ZrC [Fm-3m], Fe migration by the interstitial mechanism by r2SCAN => Bader charge on Fe in the most stable configuration 0.46 e, μ(Fe) in the lowest-energy state 2.08 μB, defect-induced volume change upon relaxation, lowest-energy state 16.9 Å3, d_min(Fe-C) in the lowest-energy configuration 1.97 Å, d_min(Fe-Zr) in the lowest-energy configuration 2.36 Å
Ni3Si [Pm-3m], added Fe atom, having taken the site of one Ni, which it pushed off by r2SCAN => Fe Bader charge 0.46 e, μ(Fe) 2.79 μB, relaxation volume 21.2 Å3, minimum Fe-Ni distance 2.32 Å, minimum Fe-Si distance 2.56 Å